Within r2SCAN+rVV10, the reaction MeSH → SMe* + H* (by S-H scission; MeSH = methanethiol) on pristine Ru(0001) (cell footprint 1.01 nm²) is found to have a Bader atomic charge of the Ru atom taking part in the reaction, at the transition state of -0.03 e, a Bader atomic charge of the S atom taking part in the reaction, at the transition state of -0.13 e and a Bader atomic charge of the H atom taking part in the reaction, at the transition state of -0.03 e.